Task: estimate the a collision-limit estimate on PBE0-D3(BJ) result for the gas-phase reaction HfF3(OH) → HfF3 + OH (remark: not checked against measurements).
Answer: upper limit of log10 k∞ (k∞ in s⁻¹) at 200 °C -42.0, upper limit of log10 k∞ (k∞ in s⁻¹) at 300 °C -31.8 and upper limit of log10 k∞ (k∞ in s⁻¹) at 400 °C -24.6

Task: estimate the a collision-limit estimate on ωB97M(2)//PBE0-D3(BJ) result for the gas-phase reaction SiH3(iPr-amd) → SiH3 + iPr-amd (iPr-amd: N,N'-diisopropylacetamidinato) (remark: not checked against measurements).
Answer: upper limit of log10 k∞ (k∞ in s⁻¹) at 200 °C -23.1, upper limit of log10 k∞ (k∞ in s⁻¹) at 300 °C -15.7 and upper limit of log10 k∞ (k∞ in s⁻¹) at 400 °C -10.4

Task: estimate the a collision-limit estimate on PBE0-D3(BJ) result for the gas-phase reaction SiF3(O2CH) → SiF3 + O2CH (remark: not checked against measurements).
Answer: upper limit of log10 k∞ (k∞ in s⁻¹) at 200 °C -35.1, upper limit of log10 k∞ (k∞ in s⁻¹) at 300 °C -25.7 and upper limit of log10 k∞ (k∞ in s⁻¹) at 400 °C -19.0

Q: What does a collision-limit estimate on ωB97M-V//PBE0-D3(BJ) give for the gas-phase reaction Ge(NMe2)2(OH)2 → Ge(NMe2)(OH)2 + NMe2 (remark: not checked against measurements)?
A: The upper limit of log10 k∞ (k∞ in s⁻¹) at 200 °C is -13.4, the upper limit of log10 k∞ (k∞ in s⁻¹) at 300 °C is -7.5 and the upper limit of log10 k∞ (k∞ in s⁻¹) at 400 °C is -3.4.

Task: estimate the a collision-limit estimate on CCSD(T)//PBE0-D3(BJ) result for the gas-phase reaction Se(SiMe3)Cl → SeCl + SiMe3 (remark: not checked against measurements).
Answer: upper limit of log10 k∞ (k∞ in s⁻¹) at 200 °C -18.3, upper limit of log10 k∞ (k∞ in s⁻¹) at 300 °C -12.0 and upper limit of log10 k∞ (k∞ in s⁻¹) at 400 °C -7.5

Task: estimate the a collision-limit estimate on r2SCAN-D4//PBE0-D3(BJ) result for the gas-phase reaction Y(OAc)3 → Y(OAc)2 + OAc (remark: not checked against measurements; the functionals disagree widely).
Answer: upper limit of log10 k∞ (k∞ in s⁻¹) at 200 °C -41.5, upper limit of log10 k∞ (k∞ in s⁻¹) at 300 °C -30.8 and upper limit of log10 k∞ (k∞ in s⁻¹) at 400 °C -23.3

Task: estimate the a collision-limit estimate on PBE0-D3(BJ) result for the gas-phase reaction AlMe2(Me-amd) → AlMe(Me-amd) + Me (Me-amd: N,N'-dimethylacetamidinato) (remark: not checked against measurements).
Answer: upper limit of log10 k∞ (k∞ in s⁻¹) at 200 °C -19.4, upper limit of log10 k∞ (k∞ in s⁻¹) at 300 °C -12.7 and upper limit of log10 k∞ (k∞ in s⁻¹) at 400 °C -8.1

Q: What does a collision-limit estimate on ωB97M(2)//PBE0-D3(BJ) give for the gas-phase reaction ZnFCl → ZnF + Cl (remark: not checked against measurements)?
A: The upper limit of log10 k∞ (k∞ in s⁻¹) at 200 °C is -30.3, the upper limit of log10 k∞ (k∞ in s⁻¹) at 300 °C is -22.1 and the upper limit of log10 k∞ (k∞ in s⁻¹) at 400 °C is -16.4.

Q: What does a collision-limit estimate on ωB97M(2)//PBE0-D3(BJ) give for the gas-phase reaction WF5Cl → WF4Cl + F (remark: not checked against measurements)?
A: The upper limit of log10 k∞ (k∞ in s⁻¹) at 200 °C is -31.6, the upper limit of log10 k∞ (k∞ in s⁻¹) at 300 °C is -23.0 and the upper limit of log10 k∞ (k∞ in s⁻¹) at 400 °C is -16.9.

Task: estimate the a collision-limit estimate on CCSD(T)//PBE0-D3(BJ) result for the gas-phase reaction [SnBr2]2 → 2 SnBr2 (remark: not checked against measurements).
Answer: upper limit of log10 k∞ (k∞ in s⁻¹) at 200 °C 7.1, upper limit of log10 k∞ (k∞ in s⁻¹) at 300 °C 9.1 and upper limit of log10 k∞ (k∞ in s⁻¹) at 400 °C 10.6

Q: What does a collision-limit estimate on ωB97M(2)//PBE0-D3(BJ) give for the gas-phase reaction TaF5(OH2) → TaF5 + H2O (remark: not checked against measurements)?
A: The upper limit of log10 k∞ (k∞ in s⁻¹) at 200 °C is 6.8, the upper limit of log10 k∞ (k∞ in s⁻¹) at 300 °C is 8.4 and the upper limit of log10 k∞ (k∞ in s⁻¹) at 400 °C is 9.6.

Task: estimate the a collision-limit estimate on ωB97M-V//PBE0-D3(BJ) result for the gas-phase reaction Ni(acnac)2 → Ni(acnac) + acnac (acnac: 4-methylamino-3-penten-2-onato) (remark: not checked against measurements; a ground state's spin is unsure).
Answer: upper limit of log10 k∞ (k∞ in s⁻¹) at 200 °C -19.1, upper limit of log10 k∞ (k∞ in s⁻¹) at 300 °C -12.2 and upper limit of log10 k∞ (k∞ in s⁻¹) at 400 °C -7.3